DFT results

orthorhombic CaAl2Si2O7(OH)2·H2O (Cmcm, #63) by BEEF-vdW → calculated smallest valence-to-conduction band separation at the same k-point 5.35 eV